Computed values

formula; case; method; remark; result
rocksalt-structured AlN with substitutional Hf (6.25% of cation sites) and charge-compensating cation vacancies (2.08% of cation sites); cell and ions relaxed to zero stress, single Al44Hf3N48 SQS cell; LDA; the same calculation in HSE06 missed its lab check; calculated band gap (counting any defect levels) 2.36 eV
CH3C(CH2)NC(CH3)NCCH2 on δ-Ni2Si(100), Ni-terminated, in the b < a < c axis setting; -; rev-vdW-DF2; this method missed its lab check; "adsorption energy (negative if bound) -3.56 eV; formation energy (against CH4(g), NH3(g) and H2(g)) 6.90 eV"
an O vacancy holding one H in amorphous In-Ga-Zn oxide (In:Ga:Zn = 1:1:2); mean over 3 sites with 1 In + 2 Zn around the site; HSE06; "a learned potential made the glass; not checked against measurements; leaves out levels buried in the valence band; some of its traps are shallow in r2SCAN, and may ionise in a larger cell"; filled Kohn-Sham defect level relative to the conduction band minimum (charge -1) -0.79 eV
HF-mediated Si–N bond cleavage in the Si(NHSiH3)F2-NHSiH3 cluster model of SiN_x in water; 3 extra explicit H2O, [etchant] = 1 M, associative pathway; ωB97M-V/C-PCM//B3LYP-D4; "this method missed its lab check; the change with temperature is unreliable; ωB97M-V's Si-N barriers are far below those from measured etch rates"; log10 of the Eyring rate per bond in s⁻¹ (80 °C, 1 mol/L of etchant) 4.2
the gas-phase ion-pair formation e⁻ + AcOtBu → (CH3)3COCO⁺ (as loosely held pieces) + CH3⁻ + e⁻; parent molecule: tert-butyl acetate; PBE0-D3(BJ)//ωB97X-D3(BJ); not checked against measurements; thermochemical threshold energy at 0 K 9.61 eV
third intermediate in the aqueous cleavage of the Si-O bond of Si(OH)2F-OSiH3 (a cluster model of SiO2) by NH3; "3 further explicit waters, etchant at 1 mol/L, associative path; at this point: adduct"; B3LYP-D4/C-PCM; -; "Si-O distance (bond to the leaving group) 1.958 Å; Si-N distance (new bond) 1.952 Å; angle between the new bond and the bond to the leaving group 176 degrees"
a-InGaZnO (In:Ga:Zn = 2:2:1); "O atom (bonded to 1 In, 1 Ga and 2 Zn; 2.98 Å from the defect) at interstitial H (charge -1; as a hydroxyl; nearest metals In at 2.5 Å, In at 2.7 Å, Ga at 2.8 Å, In at 2.8 Å and In at 2.9 Å)"; r²SCAN; "not checked against measurements; a learned potential made the glass; metals trap two of the electrons, and in HSE06 such forms are almost never as stable as charge +1; without the cell's charged background, about 0.2 eV higher per unit of positive charge; with the core hole its sign may differ"; "initial-state O 1s binding-energy shift (relative to its element's mean in the defect-free film) 0.54 eV; initial-state O 1s binding-energy shift (relative to the same atom without the defect) 0.25 eV"
[Ru(NH2OH)(OH)(H2O)4]²⁺ dissolved in water; "octahedral, doublet, ligand bound by 1 amine N, protonated at O on N; ligand, in any protonation state: hydroxylamine"; B3LYP-D4/C-PCM with no outer waters; -; highest harmonic wavenumber 3802 cm-1